bare W(110), reaction Si(nPr)(OMe)3 → C6H15O3Si* + H* (by C-H scission; Si(nPr)(OMe)3 = trimethoxy(propyl)silane), 1.13 nm² cell
functional: r²SCAN+rVV10
C–H separation at the saddle point for the bond that breaks: 1.46 Å
lower bound on the saddle-point imaginary frequency: 988 cm⁻¹